Simulation summary

When MoSi2-type Ni2Ta (at 9 GPa) is calculated with PBE, the ρ_0λ within the basal plane is 12.10 10⁻¹⁶ Ω m² and the bulk resistivity × MFP, c direction is 14.92 10⁻¹⁶ Ω m². When hcp cadmium (P63/mmc) is calculated with PBEsol, the ρ_0λ within the basal plane is 12.54 10⁻¹⁶ Ω m² and the bulk resistivity × MFP, c direction is 10.88 10⁻¹⁶ Ω m². We ran PBE on BiSnCuCo (P3m1) and found that its ρ_0λ within the basal plane is 9.508 10⁻¹⁶ Ω m² and its bulk resistivity × MFP, c direction is 20.12 10⁻¹⁶ Ω m². We ran PBEsol on D022 titanium trialuminide and found that its ρ_0λ within the basal plane is 14.17 10⁻¹⁶ Ω m² and its bulk resistivity × MFP, c direction is 15.10 10⁻¹⁶ Ω m².